Calculated properties

[DFT (r2SCAN)] Fe₆Ta₇B₈ in #175: magnetic moment = 0.0 μB/atom
[r²SCAN+U+rVV10] Cu₂AgK₂Cl₆ in #12: magnetic moment = 0.0 μB/atom
[r²SCAN+rVV10] PuScK₂Te₄ in #10: magnetic moment = 0.0 μB/atom
[r²SCAN+U] copper cobaltite (CuCo₂O₄) in #141: magnetic moment = 0.0 μB/atom
[r²SCAN+rVV10] USe2I2 in P-1: magnetic moment = 0.0 μB/atom
[DFT (r2SCAN)] V6MnGe in Pm-3: magnetic moment = 0.0 μB/atom
[DFT (r2SCAN)] In₃Nb₁₂Sb in #47: magnetic moment = 0.1 μB/atom
[DFT (r2SCAN)] PbCeBa in #129: magnetic moment = 0.7 μB/atom
[DFT (r2SCAN)] RhSc₃Na₃O₈ in #166: magnetic moment = 0.0 μB/atom
[DFT (r2SCAN)] IrSc₆P₂ in #189: magnetic moment = 0.4 μB/atom
[r²SCAN+U+rVV10] V3SeI7 in P1: magnetic moment = 0.5 μB/atom
[DFT (r2SCAN)] Pt₉CoMn₂ in #123: magnetic moment = 1.1 μB/atom